Task: estimate the r2SCAN+rVV10 result for the reaction Et2S2 → C2H5S* + C2H5S* (Et2S2 = diethyl disulfide) on bare copper(111) (0.88 nm² of surface per supercell) (remark: crowded by its periodic images).
Answer: S-S distance at the transition state (a bond that the reaction breaks) 2.32 Å, lower bound on the transition state's imaginary frequency 192 cm-1 and zero-point correction to the transition-state energy (relative to the separated reactants) -0.04 eV

Q: What does transition-state theory on HSE06-D3(BJ)//r2SCAN+rVV10 give for the reaction C5H7O2* + H2O → Hacac + OH* at a full inhibitor layer of acetylacetone (enol) (bound by Hacac + NH2* → C5H7O2* + NH3; 3.4 per nm²) on a-Si3N4 surface bearing 4.3 NH2 groups and 4.3 NH groups per nm² (1.16 nm² supercell, gas pressure 10 Pa) (remark: r2SCAN+rVV10 missed its lab check on layers' densities and losses; a higher saddle may lie on the way; its edge-sharing tetrahedra may be unusually reactive; one patch of a glass that a learned potential made; the slab has a lower form)?
A: The Arrhenius activation energy of the reaction from the adsorbed state (250 °C) is 0.91 eV, the log10 of the rate constant of the reaction from the adsorbed state in s⁻¹ (250 °C) is 2.0, the log10 of the reverse rate constant in s⁻¹ (250 °C) is -2.8 and the log10 of the reaction probability per collision (250 °C) is -10.8.

Q: What does HSE06 (partly with r2SCAN force constants) + T-matrix and Boltzmann transport give for the point defect N_i in 4H-SiC [P63mc] (4H polytype, neutral, 1 unpaired electron, 1e20 defects/cm³) (remark: the same calculation in r2SCAN missed its lab check; leaves out scattering by the defect's spin or reorientation; from a small supercell, whose images affect the defect strongly)?
A: The lattice thermal conductivity at 300 K (perpendicular to c) is 255 W/(m K) and the lattice thermal conductivity at 300 K (along c) is 214 W/(m K).

Q: What does transition-state theory on ωB97M-V//PBE0-D3(BJ) give for the gas-phase reaction Zr(NEt2)4 + NH3 → Zr(NH2)(NEt2)3 + HNEt2 (remark: not checked against measurements; the barrier from the reactants' complex may be much higher)?
A: The log10 of the rate per molecule in s⁻¹ under 100 Pa of the co-reactant (200 °C) is -1.2, the log10 of the rate per molecule in s⁻¹ under 100 Pa of the co-reactant (300 °C) is -0.7 and the log10 of the rate per molecule in s⁻¹ under 100 Pa of the co-reactant (400 °C) is -0.3.

Q: What does HSE06-D3//r2SCAN+rVV10 give for SiCl2 adsorbed on Cl-terminated Si(100)-(2×1) with one Cl per dimer atom (adsorbed without dissociation, 0.85/nm²) (remark: not checked against measurements; at best metastable, as a reacted form is lower in r2SCAN+rVV10)?
A: The adsorption energy (negative if bound) is -0.37 eV.

Q: What does HSE06 on r2SCAN geometries give for an O atom (bonded to 4 In; 3.59 Å from the defect) at an O vacancy holding one H (charge +1; as H on metal; the missing O was bonded to 2 In and 1 Zn; nearest metals In at 2.1 Å, In at 2.1 Å, Zn at 2.7 Å, Zn at 3.6 Å and Zn at 3.6 Å) in amorphous InGaZnO4 of low density (5.53 g/cm³) (remark: such values missed their lab check; a learned potential made the glass)?
A: The quadrupole coupling C_Q of ¹⁷O is 2.28 MHz.

Task: estimate the PBEsol ΔSCF on r2SCAN+rVV10 geometries result for a surface Ga atom (bonded to 3 As, and to O of the adsorbate; 0.5 Å below the adsorbate-free surface's top heavy atom) beside intact adsorbed EtOH on bare GaAs(110) (coverage 0.74 per nm²) (remark: its lab check passed, but had no case like this).
Answer: core-level Ga 2p3/2 binding-energy shift (relative to the substrate's own line) 0.16 eV

Task: estimate the PBEsol result for N lattice sites left vacant at random in TaN [P-6m2] (defect-to-lattice-site ratio 2.9:100, corresponding to 6% of the nitrogen positions).
Answer: shortest distance from N to the nearest N 2.86 Å, shortest distance from N to the nearest Ta 2.19 Å and shortest distance from Ta to the nearest Ta 2.85 Å

Task: estimate the rev-vdW-DF2 result for CH3C(CH2)N on Si-terminated Mo3Si(110).
Answer: C-N bond length within the adsorbate 1.39 Å

Q: What does RPBE on rescaled r2SCAN geometries give for a free-standing 0.57 nm thick (110) film of CuAl2 [I4/mcm] (5 atomic layers, both faces Al-terminated and cut 1.35 Å above the next Al layer, with 4.9 F atoms/nm² adsorbed in an ordered layer on the top face)?
A: The density of states at the Fermi level (per atom of the conductor) is 0.435 states/(eV atom).

Q: What does optB88-vdW//rev-vdW-DF2 give for the reaction Ni(CH2CHCH2)(Cp)* → Ni(Cp)* + CH2CHCH2* on Ni(111) (remark: the same calculation in rev-vdW-DF2 missed its lab check; the path may rise further; only an estimate, as no saddle converged)?
A: The activation barrier from the adsorbed reactant is 0.64 eV and the energy of the transition state relative to the gas-phase reactant is -0.39 eV.

Task: estimate the r2SCAN ΔSCF result for a nearest-neighbor O_i–Ge_Ga pair in beta-Ga2O3 (charge +1, on the Ga site with 6 O at 1.94 to 2.08 Å and the O site with 3 Ga at 1.84 to 1.94 Å, atom: O with 1 O at 1.43 Å and 2 Ga at 1.87 to 1.93 Å, bonded to the defect's own O) (remark: such values missed their lab check).
Answer: core-level O 1s binding-energy shift (relative to the same site in the perfect crystal) 2.52 eV, core-level O 1s binding-energy shift (relative to the mean over O's sites in the perfect crystal) 2.30 eV, initial-state part of the O 1s shift (relative to the same site in the perfect crystal) 2.34 eV and final-state (screening) part of the O 1s shift (relative to the same site in the perfect crystal) 0.18 eV